Calculated properties

an isolated pair of neutral Os and Pt atoms, lowest electronic state found, relative to the separate atoms by scalar-relativistic LDA (remark: not checked against measurements; lacks spin-orbit coupling, which matters here) => pair interaction energy at an interatomic distance of 1.1 Å 185.0 eV, pair interaction energy at an interatomic distance of 1.2 Å 111.4 eV, pair interaction energy at an interatomic distance of 1.3 Å 65.94 eV, pair interaction energy at an interatomic distance of 1.4 Å 37.92 eV, pair interaction energy at an interatomic distance of 1.5 Å 20.66 eV, pair interaction energy at an interatomic distance of 1.6 Å 10.08 eV
chromium–yttrium neutral-atom pair in isolation, lowest electronic state found, relative to the separate atoms by scalar-relativistic PBE0 (remark: not checked against measurements) => pair interaction energy at an interatomic distance of 0.25 Å 9687.7 eV, pair interaction energy at an interatomic distance of 0.3 Å 6426.4 eV, pair interaction energy at an interatomic distance of 0.35 Å 4314.7 eV, pair interaction energy at an interatomic distance of 0.4 Å 2970.1 eV, pair interaction energy at an interatomic distance of 0.45 Å 2127.3 eV, pair interaction energy at an interatomic distance of 0.5 Å 1564.2 eV
gallium–krypton neutral-atom pair in isolation, lowest electronic state found, relative to the separate atoms by scalar-relativistic CCSD(T) (remark: not checked against measurements) => pair interaction energy at an interatomic distance of 2.4 Å 0.958 eV, pair interaction energy at an interatomic distance of 2.6 Å 0.490 eV, pair interaction energy at an interatomic distance of 2.8 Å 0.236 eV, pair interaction energy at an interatomic distance of 3 Å 0.100 eV, pair interaction energy at an interatomic distance of 3.25 Å 0.019 eV
aluminum–bromine neutral-atom pair in isolation, lowest electronic state found, relative to the separate atoms by scalar-relativistic MP2 (remark: not checked against measurements) => pair interaction energy at an interatomic distance of 1.8 Å -2.010 eV, pair interaction energy at an interatomic distance of 2 Å -4.070 eV
neon–rhenium neutral-atom pair in isolation, lowest electronic state found, relative to the separate atoms by scalar-relativistic PBE0 (remark: not checked against measurements; lacks spin-orbit coupling, which matters here) => pair interaction energy at an interatomic distance of 1.5 Å 9.850 eV, pair interaction energy at an interatomic distance of 1.6 Å 7.037 eV, pair interaction energy at an interatomic distance of 1.8 Å 3.351 eV, pair interaction energy at an interatomic distance of 2 Å 1.730 eV, pair interaction energy at an interatomic distance of 2.2 Å 0.953 eV, pair interaction energy at an interatomic distance of 2.4 Å 0.541 eV
iron–lanthanum neutral-atom pair in isolation, lowest electronic state found, relative to the separate atoms by scalar-relativistic MP2 (remark: not checked against measurements; less sure, as one determinant describes the pair poorly; far from CCSD(T), as second order isn't enough) => pair interaction energy at an interatomic distance of 1.5 Å 2.325 eV, pair interaction energy at an interatomic distance of 1.6 Å -2.702 eV, pair interaction energy at an interatomic distance of 1.8 Å -2.269 eV
an isolated pair of neutral Br and Ir atoms, lowest electronic state found, relative to the separate atoms by scalar-relativistic Hartree-Fock (remark: not checked against measurements) => pair interaction energy at an interatomic distance of 0.8 Å 566.6 eV, pair interaction energy at an interatomic distance of 0.9 Å 351.3 eV, pair interaction energy at an interatomic distance of 1 Å 220.7 eV
an isolated pair of neutral Mg and Te atoms, lowest electronic state found, relative to the separate atoms by scalar-relativistic r²SCAN (remark: not checked against measurements) => pair interaction energy at an interatomic distance of 1.2 Å 46.50 eV, pair interaction energy at an interatomic distance of 1.3 Å 31.80 eV, pair interaction energy at an interatomic distance of 1.4 Å 21.87 eV, pair interaction energy at an interatomic distance of 1.5 Å 14.88 eV, pair interaction energy at an interatomic distance of 1.6 Å 9.826 eV, pair interaction energy at an interatomic distance of 1.8 Å 3.447 eV
an isolated pair of neutral Zr and Te atoms, lowest electronic state found, relative to the separate atoms by scalar-relativistic MP2 (remark: not checked against measurements; less sure, as one determinant describes the pair poorly) => pair interaction energy at an interatomic distance of 1.4 Å 53.15 eV
barium–lutetium neutral-atom pair in isolation, lowest electronic state found, relative to the separate atoms by scalar-relativistic LDA (remark: not checked against measurements) => pair interaction energy at an interatomic distance of 0.9 Å 461.4 eV, pair interaction energy at an interatomic distance of 1 Å 294.8 eV, pair interaction energy at an interatomic distance of 1.1 Å 191.8 eV, pair interaction energy at an interatomic distance of 1.2 Å 127.3 eV, pair interaction energy at an interatomic distance of 1.3 Å 85.78 eV, pair interaction energy at an interatomic distance of 1.4 Å 57.80 eV
titanium–gold neutral-atom pair in isolation, lowest electronic state found, relative to the separate atoms by scalar-relativistic PBE0 (remark: not checked against measurements) => pair interaction energy at an interatomic distance of 2.2 Å -2.115 eV
fluorine–yttrium neutral-atom pair in isolation, lowest electronic state found, relative to the separate atoms by scalar-relativistic ωB97M-V (remark: not checked against measurements) => pair interaction energy at an interatomic distance of 0.15 Å 11526.7 eV, pair interaction energy at an interatomic distance of 0.2 Å 6775.6 eV, pair interaction energy at an interatomic distance of 0.25 Å 4279.4 eV, pair interaction energy at an interatomic distance of 0.3 Å 2806.8 eV, pair interaction energy at an interatomic distance of 0.35 Å 1909.5 eV, pair interaction energy at an interatomic distance of 0.4 Å 1346.4 eV
strontium–palladium neutral-atom pair in isolation, lowest electronic state found, relative to the separate atoms by scalar-relativistic PBE0 (remark: not checked against measurements) => pair interaction energy at an interatomic distance of 1.3 Å 46.04 eV, pair interaction energy at an interatomic distance of 1.4 Å 28.46 eV, pair interaction energy at an interatomic distance of 1.5 Å 17.18 eV, pair interaction energy at an interatomic distance of 1.6 Å 9.946 eV, pair interaction energy at an interatomic distance of 1.8 Å 2.395 eV, pair interaction energy at an interatomic distance of 2 Å -0.599 eV
bromine–tellurium neutral-atom pair in isolation, lowest electronic state found, relative to the separate atoms by scalar-relativistic Hartree-Fock (remark: not checked against measurements) => pair interaction energy at an interatomic distance of 2.2 Å -0.230 eV, pair interaction energy at an interatomic distance of 2.4 Å -0.951 eV
aluminum–nickel neutral-atom pair in isolation, lowest electronic state found, relative to the separate atoms by scalar-relativistic LDA (remark: not checked against measurements) => pair interaction energy at an interatomic distance of 0.5 Å 712.8 eV, pair interaction energy at an interatomic distance of 0.6 Å 408.4 eV, pair interaction energy at an interatomic distance of 0.7 Å 244.9 eV, pair interaction energy at an interatomic distance of 0.8 Å 144.4 eV, pair interaction energy at an interatomic distance of 0.9 Å 84.05 eV, pair interaction energy at an interatomic distance of 1 Å 49.11 eV
oxygen–osmium neutral-atom pair in isolation, lowest electronic state found, relative to the separate atoms by scalar-relativistic r²SCAN (remark: not checked against measurements; lacks spin-orbit coupling, which matters here) => pair interaction energy at an interatomic distance of 1.4 Å -2.987 eV, pair interaction energy at an interatomic distance of 1.5 Å -4.705 eV